First-principles data

[PET-MAD-S 1.6 (machine-learned potential)] tetragonal Mg12PtIn3 [P4/mmm, tetragonal], point defect Pt(i)^{0}, 32-atom cell, from the pure elements: formation energy = -0.73 eV